DFT results

[r²SCAN+DMFT at 600 K with a fixed double counting] Re12Os17 [I-43m] (remark: with mostly assumed scattering): electronic contribution to the thermal conductivity of the paramagnetic phase at 600 K (DMFT) = 20.7 W m⁻¹ K⁻¹
[r²SCAN+DMFT at 600 K with a fixed double counting] orthorhombic Co₂CuGe₂ [Pmma] (remark: with mostly assumed scattering): electronic contribution to the thermal conductivity of the paramagnetic phase at 600 K (DMFT) = 38.5 W m⁻¹ K⁻¹
[r²SCAN+DMFT at 600 K with a fixed double counting] hexagonal GdCo₃Ga₂ [P6/mmm] (remark: with mostly assumed scattering): electronic contribution to the thermal conductivity of the paramagnetic phase at 600 K (DMFT) = 22.1 W m⁻¹ K⁻¹
[r²SCAN+DMFT at 600 K with a fixed double counting] tetragonal Sc₅ZrCo₄ [P4/mmm], double counting: fixed, bands: r2scan, kelvin: 600 (remark: with mostly assumed scattering): electronic contribution to the thermal conductivity of the paramagnetic phase at 600 K (DMFT) = 19.9 W m⁻¹ K⁻¹
[r²SCAN+DMFT at 600 K with a fixed double counting] FeZn2 [I4/mmm], double counting: fixed, bands: r2scan, kelvin: 600: electronic contribution to the thermal conductivity of the paramagnetic phase at 600 K (DMFT) = 12.5 W m⁻¹ K⁻¹
[r²SCAN+DMFT at 600 K with a fixed double counting] orthorhombic Tc₄FeAl₅ [Pmmm] (remark: with mostly assumed scattering): electronic contribution to the thermal conductivity of the paramagnetic phase at 600 K (DMFT) = 67.2 W m⁻¹ K⁻¹
[r²SCAN+DMFT at 600 K with a fixed double counting] tetragonal NdFe₂P₂ [I4/mmm] (remark: with mostly assumed scattering): electronic contribution to the thermal conductivity of the paramagnetic phase at 600 K (DMFT) = 25.8 W m⁻¹ K⁻¹
[r²SCAN+DMFT at 600 K with a fixed double counting] orthorhombic DyZr₃Ir₂ [Pmc2₁] (remark: with mostly assumed scattering): electronic contribution to the thermal conductivity of the paramagnetic phase at 600 K (DMFT) = 19.2 W m⁻¹ K⁻¹